DFT results

- MnFeAu4Ga2 in P4/mmm, tetragonal, at the lattice parameters of MnFePt4Ga2: r²SCAN N(E) within ~0.2 eV of E_F 0.413 states/eV per atom, spin polarization near the Fermi level -32.55 %, highest spin magnetic moment among all atomic sites 4.040 μ_B, orbital contribution to the magnetic moment of the most magnetic element -0.020 μ_B